| Compound | System | Theory | Ta-N distance (bond to the leaving group) [Å] | Magnitude of the imaginary frequency [cm-1] | Ta-O distance (forming bond) [Å] | Angle between the forming bond and the bond to the leaving group [degrees] |
|---|---|---|---|---|---|---|
| TS2, aqueous H₃PO₄ attack cleaving Ta-N in the cluster TaO(OH)₂-NHTaO(OH)₂ (oxidized surface of a nitride of Ta) | 3 further explicit waters, etchant at 1 mol/L, a path on which the metal first binds the new group; at this point: Ta-O forms | B3LYP-D4/C-PCM | 2.151 | 85 | 2.914 | 90 |